PBEsol ΔSCF on HSE06 geometries run on Si3N4/Al0.25Ga0.75N structure with polar interfaces, Si atom (bonded to 4 N at 1.68 to 1.85 Å; 2.4 Å from the defect's centre; 1.6 Å into the amorphous Si3N4 from the interface at the N face (000-1) of Al0.25Ga0.75N) at an N vacancy (charge +3; 0.8 Å into the Al0.25Ga0.75N from the interface at the N face (000-1) of Al0.25Ga0.75N) in a stack (remark: atoms' shifts narrowly missed their lab check; one small model of the interface; a final state kept from drawing electrons into an empty level; the frozen core made Si's shifts 12% too large in test molecules) finished: Si 2p core-electron binding energy shift (ΔCEBE), zeroed at the interior average of the amorphous Si3N4 film without the defect = 1.50 eV, initial-state Si 2p CLS vs. the mean line of the defect-free a-Si3N4 interior = 1.62 eV, Si 2p binding energy shift arising from final-state effects, relative to the average line inside the amorphous Si3N4 in the absence of the defect = -0.12 eV
PBEsol ΔSCF on r2SCAN geometries run on 4H-silicon carbide, C_{i}-Ti_{Si} complex, 4H polytype, charge -2, on the Si site with 4 C at 1.88 to 1.89 Å and the C site with 4 Si at 1.88 to 1.90 Å, atom: Si with 5 C at 1.85 to 1.95 Å, 1.9 Å from the defect (remark: such values missed their lab check; the frozen core may make Si's shifts 10 to 20% too large) finished: Si 2p core-level shift relative to the same site in the perfect crystal = -1.19 eV, Si 2p XPS chemical shift vs. the mean of all silicon sites in the defect-free crystal = -1.17 eV